Calculations on BaSrPt (space group R3m) with GGA-PBEsol yield a room-temperature resistivity of 30 μΩ-cm.
With Boltzmann equation in r²SCAN+U, we obtain for KCoO2 (space group R-3m) (temperature: 300) an average lattice thermal conductivity at 300 K (r2SCAN+U) of 32.6 W/(m·K).
With r²SCAN, we obtain for ScBO3 (scandium orthoborate) (space group C2/c) a formation energy of -3.2 eV per atom.
Calculations on Cs2LiVO4 (space group Cmc21) with r²SCAN+rVV10 yield a mass density of 4.38 g/cm³, a ΔE vs. competing phases of -27 meV atom⁻¹ and an E_coh of 4.93 eV per atom.
Calculations on Ti2TaSb (space group Fm-3m) with r²SCAN yield a calculated VBM–CBM gap of 0.0 eV.
Calculations on CdZn2O3 (space group Cmc21) with r²SCAN yield a formation energy of -1.5 eV per atom.
Calculations on RbNbO2Br2 (space group Amm2) with r²SCAN yield a magnetic moment per atom of 0.0 Bohr magnetons per atom.
Calculations on CaNbVO6 (space group P1) with r²SCAN+rVV10 yield a magnetic moment per atom of 0.0 Bohr magnetons per atom.
Calculations on Pt4ZnGaSi (space group P4/mmm) with r²SCAN yield a lowest principal value of ρe-ph at 300 K from the r2SCAN functional of 3.83 μΩ-cm, a ratio of the largest to the smallest principal resistivity calculated with r2SCAN of 1.75, a phonon-limited resistivity at 77 K from the Ziman formula (r2SCAN) of 0.99 μΩ-cm, a temperature coefficient of the phonon-limited resistivity at 300 K in r2SCAN of 0.356 % per K, an electron transport lifetime τtr at 300 K (Drude model, r2SCAN) of 20.3 fs and a plasma energy ħω_p (r2SCAN) of 6.71 eV.
Calculations on Cs3LiAuI5 (space group P1) with r²SCAN+rVV10 yield a mass density of 4.96 g/cm³, a ΔE vs. competing phases of 55 meV atom⁻¹ and an E_coh of 2.83 eV per atom.
Calculations on Y2UO6 (space group P-3m1) with r²SCAN+D4 yield a magnetic moment per atom of 0.0 Bohr magnetons per atom.
Calculations on Na2PtS2 (space group Cmc21) with HSE yield a calculated smallest direct band-gap energy Eg,dir of 2.81 eV.
Calculations on SrVO2N (space group P4mm) with HSE06, on the structure from r²SCAN, of the electrons alone, at long wavelengths yield a refractive index from the HSE06 hybrid functional of 2.275 and a HSE06 birefringence of 0.124.
Calculations on Hf3Cl10 (space group P-1) with r²SCAN yield an ε_inf of 4.07.
Calculations on Hf5H3 (space group R-3m) with GGA-PBEsol yield a cell volume per atom of 14 Å^3/atom.
Calculations on Li3P (trilithium phosphide) (space group P63/mmc) with LDA yield a TDDFT reflectance at 58.4 nm of 2.6 %, a TDDFT reflectance at 30.4 nm of 0.04 %, an attenuation length at a wavelength of 58.4 nm from time-dependent DFT of 54.2 nm, an attenuation length at a wavelength of 30.4 nm from time-dependent DFT of 709.6 nm and a ratio of the absorption depth at 30.4 nm to that at 58.4 nm of 13.1.
Calculations on YCuS2 (space group P3m1) with r²SCAN yield a mass density of 4.44 g/cm³ and an E_coh of 5.08 eV per atom.
Calculations on Pd4PtInP (space group P4/mmm) with GGA-PBEsol yield an electrical resistivity due to phonon scattering at 300 K along the least resistive direction of 9.82 μΩ-cm, a resistivity anisotropy ρ_max/ρ_min of 1.52, a resistivity due to phonon scattering at 77 K, calculated with Ziman's formula of 2.24 μΩ-cm, a temperature coefficient of the phonon-limited resistivity at 300 K of 0.36 % per K, an electron mean free time in the Drude model at 300 K of 31.8 fs and a Drude plasma frequency ωp from PBEsol of 3.48 eV.
Calculations on YC (yttrium monocarbide) (space group C2/m) with r²SCAN+rVV10 yield a magnetic moment per atom of 0.0 Bohr magnetons per atom.
With r²SCAN, we obtain for PdSbI (space group P213) a mass density of 7.44 g/cm³, a ΔE vs. competing phases of 282 meV atom⁻¹, an E_coh of 2.77 eV per atom and a density of states at the Fermi level of 0.67 per eV per atom.
With r²SCAN, we obtain for VMnGe (space group Pnma) a magnetic moment per atom of 0.7 Bohr magnetons per atom.
With r²SCAN, of the electrons alone, at long wavelengths, we obtain for LaBiO2Te (space group I41/amd) a birefringence δ of 0.190 and a refr. index of 2.872.
Calculations on LiBF4 (space group Cmcm) with r²SCAN, of the electrons alone yield a refr. index of 1.356 and a birefringence δ of 0.002.
Calculations on Al6Si4Sb (space group R-3c) with r²SCAN yield a mass density of 3.30 g/cm³, a ΔE vs. competing phases of 389 meV atom⁻¹, an E_coh of 3.55 eV per atom and a density of states at the Fermi level of 0.39 per eV per atom.
With r²SCAN, from the Fermi surface, we obtain for BaPtP (space group P-6m2) an average plasma frequency ωp of 4.66 eV.
Calculations on CaPd2Al3 (space group P6/mmm) (wavelength: 633, thickness: 10) with PBE, from the optical spectrum yield an ωp,intra of 5.51 eV.
Calculations on Y3Ru2Te2 (space group R-3m) with r²SCAN (remark: the magnetic order is undecided) yield a magnetic moment per atom of 0.2 Bohr magnetons per atom.
With r²SCAN, we obtain for Na4AgAu (space group P4/mcc) a mass density of 4.28 g/cm³, a ΔE vs. competing phases of 13 meV atom⁻¹, an E_coh of 1.91 eV per atom and a density of states at the Fermi level of 0.32 per eV per atom.
With r²SCAN, we obtain for PaSbO4 (space group Cm) a mass density of 8.37 g/cm³ and an E_coh of 6.12 eV per atom.
With r²SCAN, we obtain for CaLaBe4C4 (space group P4/mmm) a calculated VBM–CBM gap of 0.0 eV.
Calculations on monoclinic Cu2SiS3 (space group Cc) with r²SCAN yield a cell volume per atom of 17 Å^3/atom.
With r²SCAN, of the electrons alone, we obtain for BaB2O4 (barium metaborate) (space group C2) a birefringence δ of 0.146 and a refr. index of 1.642. In experiments on BaB2O4 (β, R3c), the size of the birefringence is 0.1127 (at 1064 nm) and the refractive index is 1.66 (single crystal).